compound & space group & functional & compression modulus [GPa] \\
\hline
Na2MoO4 & Fddd & r²SCAN & 38 \\
ordered In₀.₅Al₁.₅Te₃ & #145 & r2SCAN+rVV10 & 28 \\
Cs3In2Sb3 & Cmcm & r²SCAN & 15 \\
AgNb₂O₆ & #23 & r²SCAN & 151 \\